Computed values

With MVS, we obtain for ZnSiPAs [Cc] a mean electron effective mass of 0.34 electron masses.
Calculations on K₂VMnF₆ [Fm-3m] with HLE16 yield a largest spin moment on one atom of 4.728 μB.
With r2SCAN, we obtain for CuPS₃ [P4₂/mnm] (+1.2% uniaxial strain along [001]) a mean transverse strain of -0.636 %.
With BEEF-vdW, we obtain for LuRhAu₂ [P4/mmm] a bulk modulus of 124 GPa.
Calculations on AlGaSbBi [I212121] with PBEsol yield a transverse speed of sound in a polycrystal of 2.095 km/s and an elastic Debye temperature of 222.6 K.
With PET-MAD-S 1.6 (machine-learned potential), we obtain for AuCuGa2O4 [P-6m2] (remark: without LO-TO splitting) a highest zone-center phonon frequency of 726 cm⁻¹.
Calculations on ZrGa2In [P4/mmm] with PET-MAD-S 1.6 (machine-learned potential) yield an elastic constant C44 of 40.47 GPa, a Poisson's ratio (Hill average) of 0.335, a longitudinal speed of sound in a polycrystal of 4.006 km/s, a transverse speed of sound in a polycrystal of 1.996 km/s and an elastic Debye temperature of 250.4 K.
Calculations on ZnTeO₄ [P2/c] with PBEsol yield a formation energy of -1.16 eV per atom.
Calculations on MgAgBi [P4/nmm] with PBEsol yield a density of states within about 0.2 eV of the Fermi level of 0.198 states/eV per atom, a shear modulus (Hill average) of 9.48 GPa, a Young's modulus (Hill average) of 26.88 GPa, an elastic constant C11 of 85.91 GPa, an elastic constant C12 of 23.91 GPa and an elastic constant C13 of 47.93 GPa.
With r2SCAN, we obtain for ordered Hf₀.₂₅Ti₀.₇₅TaGe [I4mm] a formation energy of -0.51 eV per atom.
With PBEsol, we obtain for CsInBr₂ [R-3m] (+1.5% biaxial strain in the (0001) plane) an energy relative to the unstrained cell of 0.735 meV/atom and a mean in-plane stress, positive in tension of 0.194 GPa.
With vdW-DF2, we obtain for ordered KTa₀.₇₅Nb₀.₂₅O₃ [Im-3m] a volume of 13.6 Å³ per atom.
Calculations on Zr₄C₃N [Pm-3m] (on the lattice of Ti4C3N) with PBEsol yield an electron-phonon coupling constant λ of 0.262 and an electrons' mean free path at 300 K of 23.36 nm.
Calculations on MnCo₇ [Fm-3m] with r2SCAN+rVV10 yield a formation energy of -0.03 eV per atom.
Calculations on YCuSnSe₂S [Cc] (+2.4% biaxial strain in the (100) plane) with SevenNet-l3i5 (machine-learned potential) yield an energy relative to the unstrained cell of 6.520 meV/atom and a mean in-plane stress, positive in tension of 1.732 GPa.
Calculations on YTi2N3 [P-3m1] with MACE-MPA-0 (machine-learned potential) yield a bulk modulus of 236 GPa.
With optB88-vdW, we obtain for molybdenum mononitride (MoN) [P6₃/mmc] (+1.2% biaxial strain in the (10-10) plane) a density of states within about 0.2 eV of the Fermi level of 0.394 states/eV per atom.
Calculations on NbRh₂Hg [I4/mmm] with r2SCAN+SOC yield a density of states within about 0.2 eV of the Fermi level of 0.410 states/eV per atom and a mean Fermi velocity of 5.683 10⁵ m/s.
Calculations on Ta₆VCr₂Co₃ [Immm] with r2SCAN (remark: doubtful; without LO-TO splitting) yield a highest zone-center phonon frequency of 283 cm⁻¹.
With r2SCAN, we obtain for RhIr₂Al₄ [R-3m] (on the lattice of RhCo2Al4) a mean distance to the nearest neighbour of 2.421 Å and a mean distance from the Ir site to its 11 nearest neighbours of 2.573 Å.
With PBEsol, we obtain for AgCuGa2Se4 [I-4] (at 4 GPa) (remark: without LO-TO splitting) a highest zone-center phonon frequency of 268 cm⁻¹.
Calculations on LiBeAs [P6₃mc] with PBEsol yield an elastic Debye temperature of 564.6 K.
Calculations on PtNi₂Ge₄ [R-3m] with HSE06 yield a formation energy of -0.33 eV per atom.
With PBEsol, we obtain for LiCaCoH6 [F-43m] (+2% biaxial strain in the (110) plane, other dimensions held) a theoretical smallest direct gap of 1.860 eV.